Computed values

gaseous Te(NEtMe)2, name: bis(ethylmethylamido)tellurium
functional: ωB97M-V//ωB97X-D3(BJ)
contribution of tellurium 5p atomic orbitals to the molecular orbital that loses an electron on vertical ionization: 90 %
RMS radius of the vertically ionized orbital: 1.7 Å